Within r2SCAN+SOC, a neutral Al-site vacancy in AgCu2Al (P4mm, #99) (32-atom supercell) is found to have a N(E) within ~0.4 eV of EF of 0.276 states/eV per atom.
A neutral Sn-site vacancy (site 2 of 2) in beta-LiSn (I41/amd, #141) (24-atom supercell) was studied in PBEsol, where its N(E) within ~0.4 eV of EF equals 0.281 states/eV per atom.
Within r2SCAN, Nb replacing Sc in Sc3Ir2CoSn3 (P-62m, #189) (1 of 9 replaced) (remark: doubtful) is found to have a N(E) within ~0.4 eV of EF of 0.349 states/eV per atom, a net spin magnetization integrated over the cell of 1.095 μ_B and a largest on-site spin moment of 0.706 μ_B.
Within HSE06, Ta replacing Ti (next to 8 Ir and 4 Ti) in Ti5MnIr6 (P2/m, #10) (1 of 10 replaced) (remark: not the ground state) is found to have a N(E) within ~0.4 eV of EF of 0.358 states/eV per atom, a spin polarisation near the Fermi level of -7.91 %, a net spin magnetization integrated over the cell of 9.939 μ_B and a largest on-site spin moment of 4.280 μ_B.